rev-vdW-DF2 predicts that the reaction RuF5* + AlCl3* → AlCl3F* + RuF4* on Al-terminated RuAl(100) has a Ru–F distance in the transition state, breaking bond of 2.77 angstrom, a F-Al bond length in the transition state (forming bond) of 4.08 angstrom, an absolute value of the transition-state imaginary frequency, frozen slab of 191 cm⁻¹, a Q_ads^TS (Bader, net) of -3.76 e and a ZPE correction to Ea,fwd of -0.04 eV.